Simulation summary

clean Ge(100)-p(2×2) surface with asymmetric dimers, surface Ge atom (bonded to 3 Ge, and to C of the adsorbate; 0.7 Å below the adsorbate-free surface's top heavy atom) beside intact adsorbed CO, 0.78 nm⁻² coverage; PBEsol ΔSCF on r²SCAN+rVV10 geometries (remark: a 3p hole stands in for the 3d one); Ge 3d5/2 binding energy (referenced to the vacuum level of the adsorbate-free surface, calibrated to one measured line) 34.29 eV; Ge 3d5/2 chemical shift referenced to the substrate's own Ge 3d5/2 line 0.47 eV
bare Si0.5Ge0.5(100), with buckled dimers (p(2×2)), surface Ge atom (bonded to Si and 3 Ge, and to W of the adsorbate; 1.7 Å below the adsorbate-free surface's top heavy atom) beside reacted WF6 (split into F5W (on Ge and Si) and F (on Si)), coverage 0.82 per nm²; r²SCAN ΔSCF on r²SCAN+rVV10 geometries (remark: its lab check passed, but had no case like this; one random arrangement of the alloy; a 3p hole stands in for the 3d one; other products may be lower; less sure, as electrons probably drifted into a level that the hole pulls down); Ge 3d5/2 binding energy (referenced to the vacuum level of the adsorbate-free surface, calibrated to one measured line) 34.06 eV; Ge 3d5/2 chemical shift referenced to the substrate's own Ge 3d5/2 line 0.15 eV; relaxation contribution to the Ge 3d5/2 chemical shift with respect to the substrate peak -0.02 eV